First-principles data

transition-state theory on r²SCAN+rVV10 predicts that the etch step (*O)3SiH + HCl(g) → (*O)3SiCl + H2(g) (HCl replacing H) on α-cristobalite SiO2(101) slab terminated by 4.9 single Si–OH groups per nm² of surface (1.63 nm² supercell) (remark: this method missed its lab check on barriers) has a log10 of the rate of passage through the TS in s⁻¹ per free site from the gas-phase reactant at 1 Torr and 25 °C of -18.6, a log10 of the rate of passage through the TS in s⁻¹ per free site from the gas-phase reactant at 1 Torr and 250 °C of -9.5, a log10 of the rate of passage through the TS in s⁻¹ per free site from the gas-phase reactant at 1 Torr and 600 °C of -4.6, a log10 of the rate constant in s⁻¹ for passage from the adsorbed state through the TS at 25 °C of -16.4, a log10 of the rate constant in s⁻¹ for passage from the adsorbed state through the TS at 250 °C of -4.1 and a log10 of the rate constant in s⁻¹ for passage from the adsorbed state through the TS at 600 °C of 2.5.

ωB97M-V//ωB97X-D3(BJ) gives gaseous GaH(NMe2)2 (name: bis(dimethylamido)hydridogallium) (remark: not checked against measurements; the ion is at best metastable) an adiabatic electron affinity EA_ad of -0.04 eV and an anion VDE of 1.15 eV.

r²SCAN+rVV10//rev-vdW-DF2 gives CH2CH2CH2C adsorbed on the Ir(111) surface (remark: the same calculation in rev-vdW-DF2 missed its lab check) an E_form using CH4 gas and H2 gas as references of 2.41 eV.

ωB97X-D3(BJ) predicts that gaseous AsH(OMe) (name: hydrido(methoxo)arsenic) has a zero-point energy of 1.333 eV, an ω_min (harmonic) of 93 1/cm and a highest harmonic vibrational frequency of 3137 1/cm.

PBEsol + non-self-consistent spin-orbit coupling on rescaled r²SCAN geometries predicts that a free-standing 1.07 nm diameter [100] nanowire of Au (Fm-3m) (21 atoms per repeat) has a N(EF) of 0.406 states/(eV atom).

DFT (r2SCAN) predicts that a Zn atom (bonded to 5 O; 3.92 Å from the defect) at an O vacancy (charge 0; the missing O was bonded to 1 In, 2 Ga and 1 Zn; nearest metals Zn at 1.5 Å, Ga at 1.7 Å, Ga at 2.3 Å, In at 2.4 Å and Ga at 3.7 Å) in low-density a-InGaZnO4 (ρ = 5.53 g/cm³) (remark: such values missed their lab check; a learned potential made the glass) has a ⁶⁷Zn quadrupole coupling C_Q (eQV_zz/h) of 30.5 MHz and an asymmetry ηQ of the quadrupole coupling tensor of 0.76.

r²SCAN on HSE06 geometries gives a pair made of B at the Ga position and interstitial N in α-GaN (charge +1, spin 1, about Cs symmetry, nucleus: Ga with 4 N at 1.89 to 2.12 Å, 2.12 Å from the atom with the most spin) (remark: the isotropic part lacks core polarization; in a test radical the isotropic part was over 25% off the all-electron value) an isotropic hf interaction constant a of ⁶⁹Ga of 7.65 MHz and an axial hyperfine coupling constant b of ⁶⁹Ga (with A∥ = a + 2b) of 3.38 MHz.

ωB97M-V/SMD//B3LYP-D4 predicts that the aqueous cleavage of the Y-O bond of Y(OH)2(H2O)-OSi(OH)3 (a cluster model of a silicate of Y) by acid hydrolysis with H3O⁺ (3 additional explicit water molecules, 1 M etchant, hydrolysis) (remark: this method missed its lab check; includes the metal's uptake of water; the metal may hold too few waters; forms with a further bridge, which can be much lower, were left out) has a reactant complex (RC) electronic energy relative to infinitely separated reactants of -170.9 kJ/mol, a relative electronic energy of the Y–O cleavage transition state (separated reactants as zero) of -132.5 kJ/mol and a relative electronic energy of the product complex (separated reactants set to zero) of -141.4 kJ/mol.

HSE06 on r²SCAN geometries predicts that an In atom (bonded to 6 O at 2.11 to 2.41 Å) in a-InGaZnO (In:Ga:Zn = 10:1:1) (no defects, quench #4) (remark: such values missed their lab check, which had only other elements; a learned potential made the glass) has a C_Q (e²qQ/h) of ¹¹⁵In of 226 MHz.

ωB97M-V/SMD//B3LYP-D4 predicts that the reaction of H2O2 with Si(OH)3(AsH2) in water to give H2O and Si(OH)3(OAsH2) (undissociated solutes at 1 mol L⁻¹ in pure water, no explicit solvent molecules) (remark: checked against only a few measurements) has a ΔG of reaction (25 °C) of -398.2 kJ/mol and an electronic energy of reaction of -413.4 kJ/mol.

r²SCAN-D4//ωB97X-D3(BJ) gives the bimolecular gas-phase exchange GaF3 + SiH2Cl2 → GaClF2 + SiH2ClF (remark: not checked against measurements) an enthalpy barrier at 298 K with respect to the free reactants on the singlet potential energy surface of -38.9 kJ/mol.

transition-state theory on rev-vdW-DF2//r²SCAN+rVV10 gives bis(diethylamino)silane adsorbed on a full inhibitor layer of aniline (bound by aniline → C6H6N* + ½ H2; 2.6 per nm²), less one molecule per cell, on bare Mo(110) (1.54 nm² cell, gas at 10 Pa) (remark: not checked against measurements; with estimated vibrations) a log10 of the equilibrium site occupancy (fraction of sites) by the intact molecule at 250 °C, neglecting reactions of 0.0.

rev-vdW-DF2//r²SCAN+rVV10 gives the reaction GaCl3(g) → GaCl2* + Cl* (dissociative adsorption) at two neighbouring atoms of a step's edge (bare Si and bare Si) on Si(001)-(2×1) with SB steps lacking rebonded edge atoms and H passivation away from the reaction site (surface cell area 4.73 nm²) (remark: not checked against measurements) a product energy referenced to the separated reactants of -2.91 eV.

r²SCAN+rVV10 gives a free-standing (011) film of 8 cation layers cut from monoclinic (P21/c) HfO2 (with 1 HCl taken up on each face per 37 Å² cell) (remark: not checked against measurements) a bulk-referenced out-of-plane strain between cation planes 1 and 2 (labeled from the surface, two-face average) of -8.1 %, a bulk-referenced out-of-plane strain between cation planes 2 and 3 (labeled from the surface, two-face average) of 2.7 %, a bulk-referenced out-of-plane strain between cation planes 3 and 4 (labeled from the surface, two-face average) of -1.3 % and a bulk-referenced out-of-plane strain between cation planes 4 and 5 (labeled from the surface, two-face average) of 0.9 %.

optB88-vdW//rev-vdW-DF2 gives the dissociation of adsorbed CH3C(O)CC(CH3)O into adsorbed CH3CCC(CH3)O and O on the Al/Rh-terminated RhAl(110) surface (remark: the same calculation in rev-vdW-DF2 missed its lab check) a reaction barrier measured from the adsorbed reactant of 0.68 eV.

optB88-vdW//rev-vdW-DF2 gives the surface reaction Ta(NH3)F(a) → Ta(NH3)(a) + F(a) on the N termination of ε-TaN(10-11) (remark: this method puts whole depositions too far uphill) a ΔE of reaction with adsorbates at infinite separation of 0.27 eV.

LAK on r²SCAN geometries predicts that an O atom (bonded to 2 In and 1 Zn at 1.88 to 2.15 Å) in a-InGaZnO (In:Ga:Zn = 2:1:2) (no defects, quench #1) (remark: such values missed their lab check; a learned potential made the glass) has an electric quadrupole coupling constant C_Q of the O-17 nucleus of 5.18 MHz.

r²SCAN+rVV10 on rescaled PBEsol geometries predicts that indium as a solute on the (0001) face of Ru (#194) (stepped (01-19), unreconstructed, step type: A (close-packed, square microfacet), step sequence: alternating A/B, avg. terrace width: 10.5 Å, In line density: 1 per 8.1 Å of step) (remark: not checked against measurements) has an E_terrace − E_step (total energies at the most stable site of each kind, positive if the step is preferred) of 0.26 eV, a change in step energy per unit length on moving In from the terrace to the step of -32 meV/Å, a log₁₀(θ_step/θ_terrace) for the most favorable step and terrace sites in the dilute Boltzmann limit at 25 °C of 4.4, a log₁₀(θ_step/θ_terrace) for the most favorable step and terrace sites in the dilute Boltzmann limit at 200 °C of 2.8 and a log₁₀(θ_step/θ_terrace) for the most favorable step and terrace sites in the dilute Boltzmann limit at 400 °C of 1.9.

DFT (r2SCAN) gives one added water molecule (whole or as two hydroxyls) in amorphous In-Zn oxide (In:Zn = 1:3) (at a site beside a void where it rests at charge 0 as two hydroxyls, with O bonded to Zn at 2.00 Å, Zn at 2.20 Å, In at 2.30 Å, and O bonded to Zn at 2.04 Å, Zn at 2.15 Å, Zn at 2.19 Å, Fermi level at the conduction band minimum, against water vapour) (remark: a learned potential made the glass; not checked against measurements, and a related check on crystals missed; without dispersion; one site in one model) an E^f (q = 0) of -1.07 eV.

r²SCAN+rVV10 predicts that a neutral As atom on Ge's site in H/Ge(111) (surface cell area 1.25 nm²) (remark: this method missed its lab check) has a segregation energy from the eighth atomic layer to the top atomic layer (negative if favourable) of 0.13 eV, a segregation energy from the eighth atomic layer to the second atomic layer (negative if favourable) of 0.07 eV, a segregation energy from the eighth atomic layer to the third atomic layer (negative if favourable) of 0.05 eV, a segregation energy from the eighth atomic layer to the fourth atomic layer (negative if favourable) of 0.03 eV and a segregation energy from the eighth atomic layer to the top atomic layer, with that site's H gone to the gas as ½ H2 (negative if favourable) of -1.03 eV.

RPBE//PBE0-D3(BJ) gives the gas-phase reaction Nb(N(CH3)2)5 → NbH(N(CH3)2)4 + CH3NCH2 (remark: not checked against measurements) a reaction enthalpy ΔrH at T = 298 K of 81.0 kJ/mol.

optB88-vdW//rev-vdW-DF2 gives the dissociation of adsorbed SiHCl2 into adsorbed SiCl2 and H on Si/Ti-terminated C54 TiSi2(131) (a < b < c setting) (remark: the same calculation in rev-vdW-DF2 missed its lab check; the barrier may be too low, as DFT didn't follow the whole path) a reaction barrier measured from the adsorbed reactant of 0.75 eV.

LC-ωPBE predicts that a Ge dangling bond (backed by three Ge) near the interface of Al2O3 on Ge(001) (0.7 Å into the Ge from interface 1, the upper (001) face of Ge against Al2O3, total charge 0, reaction: among the atoms of Ge• + HF, a step that breaks Ge-Ge and O-H and forms Ge-H and Ge-O) (remark: one path at one site in one model; not checked against measurements) has an energy change of the reaction (products minus reactants) of 1.65 eV.

binary-encounter-Bethe (BEB) theory on Hartree-Fock orbitals with an ωB97M-V threshold gives gaseous SnH2Me2 (name: dihydridodimethyltin) (remark: not checked against measurements) a Maxwellian EII rate coefficient at kT_e = 2 eV of 2.6e-16 m³/s, a Maxwellian EII rate coefficient at kT_e = 3 eV of 2.3e-15 m³/s, a Maxwellian EII rate coefficient at kT_e = 5 eV of 1.5e-14 m³/s and a Maxwellian EII rate coefficient at kT_e = 10 eV of 7.9e-14 m³/s.